Calculated properties

1. gaseous V(O)Me3⁻, doublet, anion of: trimethyloxovanadium: ωB97X-D3(BJ) maximum C–V–O valence angle 117 °